Calculated properties

Within RPBE, Ir(111) with adsorbed Br2 and no other surface species or termination layer (coverage 0.98 per nm², reacted: split into 2 × Br (on Ir), 1 Br-Br bond opened) is found to have a d_min(Br_ads-Ir_surf) of 2.64 Å.